CuZn₂Ga (space group #194) by DFT (r2SCAN) → density 7.611 g/cm³, mean distance to the nearest neighbour 2.455 Å, lattice constant a 4.167 Å, lattice constant c 7.663 Å, mean distance from the Cu site to its 11 nearest neighbours 2.610 Å
sphalerite-type cadmium(II) selenide, +3% axial strain in the [110] direction by DFT (r2SCAN) → lowest optical phonon at the zone centre (negative if imaginary) 157.3 cm⁻¹
Lu₂Zr₂O₇ pyrochlore by DFT (r2SCAN) → mean electron mass 0.60 electron masses
NaTbO₂ (space group #141), biaxially strained by +0.5% in the (001) plane by DFT (PBEsol) → lowest optical phonon at the zone centre (negative if imaginary) 83.38 cm⁻¹